First-principles data

Task: estimate the MACE-MPA-0 (machine-learned potential) result for orthorhombic Nb₅Pt (Cmmm).
Answer: frequency of the lowest Γ-point optical mode (negative values denote imaginary frequencies) 81.01 cm⁻¹